First-principles data

anosovite-type Ta$_3$N$_5$, chlorine-on-nitrogen substitution, site 8f (3 × Ta, mean bond length 2.01 Å); r²SCAN with HSE06 band edges + a hydrogenic model with r²SCAN's band mass; charge-state transition level (2+/1+) referenced to the VBM 2.26 eV; charge-state transition level (2+/1+) under the CBM 0.01 eV; charge-state transition level (1+/0) referenced to the VBM 2.27 eV; charge-state transition level (1+/0) under the CBM 0.00 eV
substitutional Zr on the W site with an adjacent H adatom in freestanding single-layer 2H-WSe$_2$; r²SCAN+rVV10 (remark: the same atoms are lower as another defect; such values missed their lab check); charge-state transition level (0/1-) referenced to the VBM 0.53 eV; charge-state transition level (0/1-) under the CBM 1.17 eV; Fermi-level position of the 0/-1 charge-state transition, with the vacuum level as zero -4.81 eV